Computed values

We ran DFT (r2SCAN) on interstitial nitrogen diffusion in CoSi in P2₁3 (at the highest saddle for diffusion in three dimensions, N next to 3 Si and 3 Co) and found that its energy ħω of the lower of the two N modes transverse to the diffusion path (frozen lattice) is 67 meV and its upper local-mode energy ħω_⊥ of nitrogen transverse to the path (frozen host) is 75 meV.